Calculated properties

Within r2SCAN-D4//ωB97X-D3(BJ), the gas-phase dissociative ionization e⁻ + c-C4H3F5 → C4H3F4⁺ (SMILES F[C]1CC(F)C1(F)F) + F + 2 e⁻ (parent molecule: 1,1,2,2,3-pentafluorocyclobutane) is found to have a thermochemical onset at 0 K of 13.43 eV.

an isolated pair of neutral H atoms (lowest electronic state found, relative to the separate atoms) was studied in scalar-relativistic Hartree-Fock (remark: not checked against measurements), where its interaction energy ΔE_int at 0.05 Å equals 238.1 eV, its interaction energy ΔE_int at 0.07 Å equals 156.4 eV, its interaction energy ΔE_int at 0.1 Å equals 95.84 eV, its interaction energy ΔE_int at 0.125 Å equals 68.12 eV, its interaction energy ΔE_int at 0.15 Å equals 50.06 eV and its interaction energy ΔE_int at 0.2 Å equals 28.46 eV.

the reaction MoF2* → MoF* + F* on Mo(110) was studied in RPBE//rev-vdW-DF2 (remark: this method puts whole depositions too far uphill), where its reaction energy for separately adsorbed reactants and products equals 0.15 eV.

LuNi2Al3 (space group P6/mmm) (r2SCAN structure) was studied in PBEsol, where its G/A (ballistic) across (0001) equals 0.500 ×10¹⁵ S/m², its G/A (ballistic) across (10-10) equals 0.428 ×10¹⁵ S/m², its G/A (ballistic) across (11-20) equals 0.426 ×10¹⁵ S/m² and its G/A (ballistic) across (10-11) equals 0.513 ×10¹⁵ S/m².